DFT results

Ni$_{2}$Mg$_{2}$H (P4/mmm, No. 123) (element: H) was studied in r²SCAN, where its energy above hull after full H removal equals 54 meV/atom.

NiHfH (Cmcm, No. 63) (element: H) was studied in r²SCAN, where its energy above hull after full H removal equals -76 meV/atom.